## orthorhombic TaNb2Ru3GeSi2 [Amm2, no. 38]
N12 results
remark: doubtful: the cell and its end members may not have kept one structure
Ta3Ru3GeSi2–Nb3Ru3GeSi2 mixing energy (P-62m endmembers as reference): -1.376 meV atom⁻¹